Computed values

Q: What does HSE06 + transition-state theory with a kT/h prefactor give for a regular Si-O bond near the interface of SiO2 on the polar faces of 4H-SiC (0.1 Å into the amorphous SiO2 from interface 1, the Si face, (0001), of 4H-SiC against SiO2, total charge 0, reaction: Si-O + H2 → Si-H + H-O) (remark: one path at one site in one model; the reactants have a lower arrangement; not checked against measurements)?
A: The log10 of the ZPE-corrected forward rate constant in s⁻¹ at 125 °C is -2.3 and the log10 of the ZPE-corrected forward rate constant in s⁻¹ at 400 °C is 4.1.

Task: estimate the r2SCAN + transition-state theory with a kT/h prefactor result for vacant O site near the boundary between non-crystalline SiO2 and non-crystalline InGaZnO4 (model 2) (5.4 Å into the amorphous SiO2 from interface 1, total charge 0, reaction: Si-Si + HF → Si-F + H-Si) (remark: one path at one site in one model; not checked against measurements).
Answer: log10 of the ZPE-corrected forward rate constant in s⁻¹ at 125 °C -10.1, log10 of the ZPE-corrected forward rate constant in s⁻¹ at 400 °C -0.5, log10 of the backward rate constant in s⁻¹, including ZPE correction, at 125 °C -21.8 and log10 of the backward rate constant in s⁻¹, including ZPE correction, at 400 °C -7.4

Q: What does r2SCAN + transition-state theory with a kT/h prefactor give for a Si dangling bond (backed by three Si, a centre of the Pb family) near the interface of SiO2 on Si(001) (model 4) (1.3 Å into the Si from interface 1, total charge 0, reaction: Si• + H2 → Si-H + H) (remark: one path at one site in one model; the released atom ends up bonded, not free; the same calculation in HSE06 missed its lab check)?
A: The log10 of the ZPE-corrected forward rate constant in s⁻¹ at 125 °C is 7.8, the log10 of the ZPE-corrected forward rate constant in s⁻¹ at 400 °C is 10.1, the log10 of the backward rate constant in s⁻¹, including ZPE correction, at 125 °C is 9.3 and the log10 of the backward rate constant in s⁻¹, including ZPE correction, at 400 °C is 11.0.

Task: estimate the r2SCAN + transition-state theory with a kT/h prefactor result for near-interface oxygen vacancy in a-HfO2/a-InGaZnO4 (0.8 Å into the amorphous InGaZnO4 from interface 1, total charge +2, reaction: H in the O vacancy + H on a nearby anion → the vacancy + H2) (remark: one path at one site in one model; not checked against measurements).
Answer: log10 of the ZPE-corrected forward rate constant in s⁻¹ at 125 °C -3.2, log10 of the ZPE-corrected forward rate constant in s⁻¹ at 400 °C 3.6, log10 of the backward rate constant in s⁻¹, including ZPE correction, at 125 °C 7.2 and log10 of the backward rate constant in s⁻¹, including ZPE correction, at 400 °C 9.7

Q: What does r2SCAN+rVV10 + transition-state theory with a kT/h prefactor give for an unsaturated bond on a Ga atom bonded to three N atoms, close to the interface of Si3N4 on the polar faces of GaN (0.6 Å into the GaN from interface 1, the Ga face, (0001), of GaN against Si3N4, total charge 0, reaction: Ga-H + H′2 → Ga-H′ + HH′) (remark: one path at one site in one model; the H2 is bound to the site; not checked against measurements)?
A: The log10 of the ZPE-corrected forward rate constant in s⁻¹ at 125 °C is 3.3 and the log10 of the ZPE-corrected forward rate constant in s⁻¹ at 400 °C is 7.4.

Q: What does HISS + transition-state theory with a kT/h prefactor give for a Ga dangling-bond centre with two As and one O neighbours near the interface of Al2O3 and cation-terminated In0.5Ga0.5As(001) (0.5 Å into the In0.5Ga0.5As from interface 1, the upper cation-terminated (001) face of In0.5Ga0.5As against Al2O3, total charge -1, reaction: Ga-H + H in a bond of the channel → bare Ga + H2) (remark: one path at one site in one model; the bonds that change differ from those named; not checked against measurements)?
A: The log10 of the ZPE-corrected forward rate constant in s⁻¹ at 125 °C is 3.8, the log10 of the ZPE-corrected forward rate constant in s⁻¹ at 400 °C is 7.8, the log10 of the backward rate constant in s⁻¹, including ZPE correction, at 125 °C is 8.2 and the log10 of the backward rate constant in s⁻¹, including ZPE correction, at 400 °C is 10.3.

Task: estimate the HSE06 + transition-state theory with a kT/h prefactor result for the oxygen vacancy near the interface of a HfO2/SiO2 bilayer on (001)-oriented Si0.75Ge0.25 strained to the lattice parameter of Si (0.3 Å into the Si0.75Ge0.25 from interface 1, the upper (001) face of Si0.75Ge0.25 against SiO2, total charge 0, reaction: Si-Si + NH3 → Si-NH2 + H-Si) (remark: one path at one site in one model; not checked against measurements).
Answer: log10 of the ZPE-corrected forward rate constant in s⁻¹ at 125 °C -32.9, log10 of the ZPE-corrected forward rate constant in s⁻¹ at 400 °C -14.0, log10 of the backward rate constant in s⁻¹, including ZPE correction, at 125 °C -3.5 and log10 of the backward rate constant in s⁻¹, including ZPE correction, at 400 °C 3.4

Q: What does HISS + transition-state theory with a kT/h prefactor give for an O vacancy near the interface of amorphous Al2O3 on bixbyite In2O3(001) (0.0 Å into the amorphous Al2O3 from interface 2, total charge +1, reaction: H in the O vacancy → the vacancy + H on a nearby anion) (remark: one path at one site in one model; not checked against measurements)?
A: The log10 of the ZPE-corrected forward rate constant in s⁻¹ at 125 °C is -13.8 and the log10 of the ZPE-corrected forward rate constant in s⁻¹ at 400 °C is -2.7.

Task: estimate the r2SCAN + transition-state theory with a kT/h prefactor result for near-interface trivalent silicon (two Si back bonds, one O back bond), HfO2/SiO2 bilayer on Si(001) (0.6 Å into the Si from interface 1, the upper (001) face of Si against SiO2, total charge 0, reaction: Si• + H2 → Si-H + H) (remark: one path at one site in one model; the released atom ends up bonded, not free; the same calculation in HSE06 missed its lab check).
Answer: log10 of the ZPE-corrected forward rate constant in s⁻¹ at 125 °C -0.2, log10 of the ZPE-corrected forward rate constant in s⁻¹ at 400 °C 5.4, log10 of the backward rate constant in s⁻¹, including ZPE correction, at 125 °C 5.9 and log10 of the backward rate constant in s⁻¹, including ZPE correction, at 400 °C 9.0

Q: What does HSE06 + transition-state theory with a kT/h prefactor give for an O vacancy near the interface of Al2O3 on GaN(0001) (1.1 Å into the amorphous Al2O3 from interface 2, the N face, (000-1), of GaN against Al2O3, total charge +1, reaction: H in the O vacancy → the vacancy + H on a nearby anion) (remark: one path at one site in one model; not checked against measurements)?
A: The log10 of the ZPE-corrected forward rate constant in s⁻¹ at 125 °C is -13.4, the log10 of the ZPE-corrected forward rate constant in s⁻¹ at 400 °C is -2.4, the log10 of the backward rate constant in s⁻¹, including ZPE correction, at 125 °C is 4.3 and the log10 of the backward rate constant in s⁻¹, including ZPE correction, at 400 °C is 8.1.

Task: estimate the HISS + transition-state theory with a kT/h prefactor result for near-interface oxygen vacancy in a-HfO2/a-InGa3Zn2O8 (1.7 Å into the amorphous InGa3Zn2O8 from interface 2, total charge +2, reaction: H in the O vacancy + H on a nearby anion → the vacancy + H2) (remark: one path at one site in one model; not checked against measurements).
Answer: log10 of the ZPE-corrected forward rate constant in s⁻¹ at 125 °C 6.9, log10 of the ZPE-corrected forward rate constant in s⁻¹ at 400 °C 9.6, log10 of the backward rate constant in s⁻¹, including ZPE correction, at 125 °C 5.0 and log10 of the backward rate constant in s⁻¹, including ZPE correction, at 400 °C 8.5

Q: What does r2SCAN + transition-state theory with a kT/h prefactor give for a regular Al-O bond near the interface of amorphous Al2O3 on amorphous In3GaZn2O8 (2.8 Å into the amorphous Al2O3 from interface 2, total charge 0, reaction: Al-O + H2O → Al-OH + H-O) (remark: one path at one site in one model; the bonds that change differ from those named; may include a change elsewhere in the stack; not checked against measurements)?
A: The log10 of the ZPE-corrected forward rate constant in s⁻¹ at 125 °C is 7.8 and the log10 of the ZPE-corrected forward rate constant in s⁻¹ at 400 °C is 10.1.

Task: estimate the r2SCAN + transition-state theory with a kT/h prefactor result for an O vacancy near the interface of amorphous Al2O3 on amorphous InGaZn4O7 (1.3 Å into the amorphous Al2O3 from interface 2, total charge +1, reaction: H in the O vacancy → the vacancy + H on a nearby anion) (remark: one path at one site in one model; not checked against measurements).
Answer: log10 of the ZPE-corrected forward rate constant in s⁻¹ at 125 °C -9.0 and log10 of the ZPE-corrected forward rate constant in s⁻¹ at 400 °C 0.2

Q: What does HSE06 + transition-state theory with a kT/h prefactor give for three-coordinated Si defect (2 × N, 1 × O neighbors) near the interface of Si(001) with Si4O5N2 (4.1 Å into the amorphous Si4O5N2 from interface 1, total charge 0, reaction: Si-Cl + H2O → Si-OH + HCl) (remark: one path at one site in one model; an end point may not be fully relaxed; the path dips below its start; not checked against measurements)?
A: The log10 of the ZPE-corrected forward rate constant in s⁻¹ at 125 °C is 4.2 and the log10 of the ZPE-corrected forward rate constant in s⁻¹ at 400 °C is 8.0.

Task: estimate the HISS + transition-state theory with a kT/h prefactor result for an O vacancy in the near-interface region of amorphous HfO2 on a single WS2 layer (1.1 Å into the amorphous HfO2 from interface 1, total charge +2, reaction: H in the O vacancy + H on a nearby anion → the vacancy + H2) (remark: one path at one site in one model; may include a change elsewhere in the stack; the reactants have a lower arrangement; not checked against measurements).
Answer: log10 of the ZPE-corrected forward rate constant in s⁻¹ at 125 °C -1.3 and log10 of the ZPE-corrected forward rate constant in s⁻¹ at 400 °C 4.7

Q: What does r2SCAN+rVV10 + transition-state theory with a kT/h prefactor give for a Ge dangling bond backed by two Si and one Ge near the interface of SiO2 on relaxed Si0.25Ge0.75(001) (0.9 Å into the Si0.25Ge0.75 from interface 1, total charge 0, reaction: Ge• + H2 → Ge-H + H) (remark: one path at one site in one model; the released atom ends up bonded, not free; the same calculation in HSE06 missed its lab check)?
A: The log10 of the ZPE-corrected forward rate constant in s⁻¹ at 125 °C is 5.7 and the log10 of the ZPE-corrected forward rate constant in s⁻¹ at 400 °C is 8.9.

Q: What does HISS + transition-state theory with a kT/h prefactor give for regular In-O bond near the a-Al2O3/a-InGaZnO4 interface (3.3 Å into the amorphous InGaZnO4 from interface 2, total charge 0, reaction: In-O + NH3 → In-NH2 + H-O) (remark: one path at one site in one model; not checked against measurements)?
A: The log10 of the ZPE-corrected forward rate constant in s⁻¹ at 125 °C is 1.1, the log10 of the ZPE-corrected forward rate constant in s⁻¹ at 400 °C is 6.2, the log10 of the backward rate constant in s⁻¹, including ZPE correction, at 125 °C is 6.6 and the log10 of the backward rate constant in s⁻¹, including ZPE correction, at 400 °C is 9.4.

Q: What does r2SCAN + transition-state theory with a kT/h prefactor give for a Si dangling-bond defect (nearest neighbors: two O, one Si) near the Si0.75Ge0.25(110)/SiO2 interface with the Si0.75Ge0.25 epitaxially strained to Si (1.4 Å into the amorphous SiO2 from interface 1, total charge +1, reaction: Si-H + H in a bond of the channel → bare Si + H2) (remark: one path at one site in one model; the same calculation in HSE06 missed its lab check)?
A: The log10 of the ZPE-corrected forward rate constant in s⁻¹ at 125 °C is -2.8, the log10 of the ZPE-corrected forward rate constant in s⁻¹ at 400 °C is 3.8, the log10 of the backward rate constant in s⁻¹, including ZPE correction, at 125 °C is -0.3 and the log10 of the backward rate constant in s⁻¹, including ZPE correction, at 400 °C is 5.3.

Q: What does HISS + transition-state theory with a kT/h prefactor give for a Si3≡Si• dangling bond near the HfO2/Si(001) interface (0.6 Å into the Si from interface 1, the upper (001) face of Si against HfO2, total charge +1, reaction: Si-H + H in a bond of the channel → bare Si + H2) (remark: one path at one site in one model; the same calculation in HSE06 missed its lab check)?
A: The log10 of the ZPE-corrected forward rate constant in s⁻¹ at 125 °C is -21.7, the log10 of the ZPE-corrected forward rate constant in s⁻¹ at 400 °C is -7.3, the log10 of the backward rate constant in s⁻¹, including ZPE correction, at 125 °C is -12.2 and the log10 of the backward rate constant in s⁻¹, including ZPE correction, at 400 °C is -1.7.

Task: estimate the HSE06 + transition-state theory with a kT/h prefactor result for regular O atom near the a-HfO2/a-InGaZn4O7 interface (2.7 Å into the amorphous InGaZn4O7 from interface 1, total charge +1, reaction: O-H → H on another O, sought towards the channel's middle) (remark: one path at one site in one model; not checked against measurements).
Answer: log10 of the ZPE-corrected forward rate constant in s⁻¹ at 125 °C 9.2, log10 of the ZPE-corrected forward rate constant in s⁻¹ at 400 °C 10.9, log10 of the backward rate constant in s⁻¹, including ZPE correction, at 125 °C 10.4 and log10 of the backward rate constant in s⁻¹, including ZPE correction, at 400 °C 11.6

Task: estimate the HISS + transition-state theory with a kT/h prefactor result for a 2Si+1Ga-backed N dangling-bond trap near Si3N4 on polar-face Al0.25Ga0.75N (1.4 Å into the amorphous Si3N4 from interface 1, the metal face, (0001), of Al0.25Ga0.75N against Si3N4, total charge +1, reaction: N-H + H on an anion → bare N + H2) (remark: one path at one site in one model; a lower spin state wasn't relaxed; not checked against measurements).
Answer: log10 of the ZPE-corrected forward rate constant in s⁻¹ at 125 °C -53.8 and log10 of the ZPE-corrected forward rate constant in s⁻¹ at 400 °C -26.3

Task: estimate the r2SCAN+rVV10 + transition-state theory with a kT/h prefactor result for a regular Si-N bond near the interface of Si2N2O on Si(001) (2.2 Å into the amorphous Si2N2O from interface 1, total charge 0, reaction: Si-N + H2 → Si-H + H-N) (remark: one path at one site in one model; not checked against measurements).
Answer: log10 of the ZPE-corrected forward rate constant in s⁻¹ at 125 °C 1.6, log10 of the ZPE-corrected forward rate constant in s⁻¹ at 400 °C 6.4, log10 of the backward rate constant in s⁻¹, including ZPE correction, at 125 °C -6.9 and log10 of the backward rate constant in s⁻¹, including ZPE correction, at 400 °C 1.4

Task: estimate the r2SCAN + transition-state theory with a kT/h prefactor result for near-interface oxygen vacancy in a-HfO2/a-In2O3 (0.5 Å into the amorphous In2O3 from interface 2, total charge +1, reaction: H in the O vacancy → the vacancy + H on a nearby anion) (remark: one path at one site in one model; not checked against measurements).
Answer: log10 of the ZPE-corrected forward rate constant in s⁻¹ at 125 °C 1.0 and log10 of the ZPE-corrected forward rate constant in s⁻¹ at 400 °C 6.1

Q: What does r2SCAN + transition-state theory with a kT/h prefactor give for near-interface oxygen vacancy in a-HfO2/a-In3GaZn2O8 (2.8 Å into the amorphous In3GaZn2O8 from interface 2, total charge +1, reaction: H in the O vacancy → the vacancy + H on a nearby anion) (remark: one path at one site in one model; the reactants have a lower arrangement; not checked against measurements)?
A: The log10 of the ZPE-corrected forward rate constant in s⁻¹ at 125 °C is 0.1 and the log10 of the ZPE-corrected forward rate constant in s⁻¹ at 400 °C is 5.5.